Simulation summary

PBEsol run on Hf2ZrFe6Al3 [Immm] finished: average distance from Zr to its 8 nearest neighbors = 2.582 angstrom
r2SCAN run on O16Si4Ti3Zr [C2] finished: average distance from Zr to its 8 nearest neighbors = 2.179 angstrom, average distance from Ti to its 8 nearest neighbors = 2.115 angstrom
r2SCAN run on O16Si4TiZr3 [C2] finished: average distance from Zr to its 8 nearest neighbors = 2.200 angstrom, average distance from Ti to its 8 nearest neighbors = 2.140 angstrom
HSE06 run on monoclinic Mo2O8Zr [C2/c] finished: average distance from Zr to its 8 nearest neighbors = 2.203 angstrom
r2SCAN run on Ge4Pt2Ta3Zr [Cm] finished: average distance from Zr to its 8 nearest neighbors = 2.888 angstrom, average distance from Ta to its 8 nearest neighbors = 2.829 angstrom